First-principles data

- InB₄PSb₃As (P1): PET-OMAD-S (machine-learned potential) longitudinal speed of sound in a polycrystal 5.604 km/s, transverse speed of sound in a polycrystal 3.335 km/s, elastic Debye temperature 421.4 K